DFT results

Compound  Symmetry  System  Functional  Remark  Result
tetragonal B2Ta3  P4/mbm  S-for-B substitution, 1 in 12  vdW-DF3-opt1  doubtful: it includes the strain energy of another functional's geometry  substitution energy 0.54 eV
monoclinic ordered Al0.5Ga0.5NbO4  Cm  -  SevenNet-0+D3(BJ) (machine-learned potential)  -  volume 12.4 Å³ per atom
Cd4SSeTe2  Pmmm  -  PBEsol  -  volume 24.2 Å³ per atom
cubic AgInPdRh (1 1 0)  F-43m  9.0 Å film  MACE-MPA-0 (machine-learned potential)  -  surface energy 1.06 J/m²
SrNiSi2  R3m  -  r2SCAN  -  energy of formation -0.51 eV per atom
TaNb2Ge6  C222  (001) surface, 13.5 Å film  PBEsol  -  work function 4.26 eV
Sr4CaO5  I4/m  (001) surface, 5.1 Å film  HSE06  -  ionization potential 4.29 eV
rhombohedral CrF6Hg  R-3  neutral Ar interstitial, 32-atom cell  HSE06  doubtful  computed widest gap near the Fermi level 2.852 eV
hexagonal C2GaMn4Zn (11-20)  P-6m2  7.1 Å film  BEEF-vdW  -  density of states within about 0.2 eV of the Fermi level 0.567 states/eV per atom; spin polarisation near the Fermi level -20.47 %; largest spin moment on one atom 2.696 μB
Au2SnTiTe4  Fmm2  -  r2SCAN  -  computed band gap 0.00 eV
orthorhombic CuIrZn6  Pmm2  Hg-for-Zn substitution (site 1 of 4), 1 in 24  r2SCAN  -  density of states within about 0.4 eV of the Fermi level 0.282 states/eV per atom
tetragonal Au5In  P4/mmm  Ni-for-Au substitution (next to 9 Au and 1 In), 1 in 20  HSE06  -  substitution energy 0.58 eV